formula  symmetry  case  theory  d_max from La to its first coordination shell [Å]  relative change in the (001) interplanar spacing [%]
monoclinic KRbLaYTe4  #10  under biaxial strain of -0.8% in the (001) plane  DFT-HSE06  3.218  0.615